DFT results

r²SCAN gives a defect pair of substitutional N and the H interstitial in cubic diamond (C) (charge state 0) (remark: such values missed their lab check) an initial-state C 1s core-level binding-energy shift relative to the perfect crystal (single atom 1.7 Å from the defect center, lower value of the 2 inequivalent sites at that distance) of -2.48 eV, a C 1s BE(defective) − BE(pristine), initial state only, 3-atom mean for the higher-valued of 2 kinds of site at 1.7 Å from the defect centre of 0.91 eV, a C 1s binding-energy shift from the defect-free crystal in the initial-state approximation (average of 3 atoms 2.4 Å from the defect center) of -0.35 eV, a C 1s binding-energy shift from the defect-free crystal in the initial-state approximation (average of 4 atoms 2.5 Å from the defect center) of 0.23 eV, a C 1s binding-energy shift from the defect-free crystal in the initial-state approximation (average of 3 atoms 2.7 Å from the defect center) of -0.07 eV and an initial-state ΔBE(C 1s) vs. defect-free crystal (single atom at r = 3.8 Å from defect center) of -0.27 eV.
r²SCAN predicts that a defect pair of O on the C site and a vacancy on the C sublattice in 4H-SiC (4H polytype, charge state +2, at the C site with 4 Si neighbors at 1.89 Å and the C site with 4 Si neighbors at 1.88–1.90 Å) (remark: such values missed their lab check) has an initial-state ΔBE(C 1s) vs. defect-free crystal (single atom at r = 4.7 Å from defect center) of 0.86 eV.